Within DFT-PBEsol, tetragonal AlNbO4 (#119) is found to have a K_0 of 185 GPa. Within DFT-PBEsol, rhombohedral SrCa3Ag6Ge2 (#160) (remark: doubtful: it relaxed to a cell whose proportions differ from the given one's by over 8%) is found to have a K_0 of 63 GPa. tetragonal Na2TlPS4 (#121) was studied in PET-OMat-S (machine-learned potential), where its K_0 equals 24 GPa. tetragonal AuPt2Sn (#123) was studied in DFT-PBEsol, where its K_0 equals 197 GPa.